bare CoSi2(111), ending in a Si-Co-Si trilayer, surface Co atom (bonded to 7 Si, and to 2 C of the adsorbate; 0.4 Å below the adsorbate-free surface's top heavy atom; one of 3 alike) beside intact adsorbed benzene, coverage 0.91 per nm² / r2SCAN+rVV10 / shortest Co–Si bond length 2.22 angstrom / longest Co–Si bond length 2.53 angstrom / interatomic distance of the Co-C bond (substrate to adsorbate) 2.14 angstrom